Crystal, Symmetry, Theory, Formation energy [eV per atom]
Ga2GeTe4, No. 164, r2SCAN, -0.25